Simulation summary

[rVV10] NiO2 (space group P63mc), +1.5% biaxial strain in the (0001) plane, other dimensions held (remark: doubtful: it relaxed to a cell whose proportions differ from the given one's by over 8%): lowest optical-branch frequency at the BZ center (negative for an imaginary mode) = 33.83 cm^-1
[PBEsol] AlBP₂ (space group Pmn2₁, orthorhombic), under uniaxial strain of +0.75% in the [100] direction: computed min. direct gap = 0.507 eV